Simulation summary

[r²SCAN] TiMoNi2B2 (Pmn21): density = 7.67 g/cm³, energy above competing phases = 47 meV/atom, cohesive energy = 5.93 eV/atom, states at Fermi level = 0.26 per eV per atom
[r²SCAN+U] FeO (P42/mmc): density = 4.90 g/cm³; vs experiment: FeO (Fm-3m): density 5.8 g/cm³ (293 K)
[r²SCAN] cubic Bi1 Pd6 Pm1 (Fm-3m): density = 11.77 g/cm³, energy above competing phases = 29 meV/atom, states at Fermi level = 0.39 per eV per atom
[r²SCAN+U] tetragonal Cr1 F1 O1 (P42/m): density = 4.56 g/cm³, energy above competing phases = 43 meV/atom
[r²SCAN] tetragonal As2 Cu1 Yb1 (P4/nmm): density = 8.68 g/cm³, energy above competing phases = -23 meV/atom, cohesive energy = 3.70 eV/atom, states at Fermi level = 0.75 per eV per atom
[r²SCAN] Ba3Sc4O9 (I4/mmm): density = 4.99 g/cm³, energy above competing phases = 35 meV/atom, cohesive energy = 6.47 eV/atom
[r²SCAN] Y2MgCd (Fm-3m): density = 4.88 g/cm³, energy above competing phases = 5 meV/atom, cohesive energy = 3.00 eV/atom, states at Fermi level = 0.92 per eV per atom
[r²SCAN] U3Si5B7 (Pm): density = 7.87 g/cm³, energy above competing phases = 189 meV/atom, cohesive energy = 5.78 eV/atom, states at Fermi level = 0.42 per eV per atom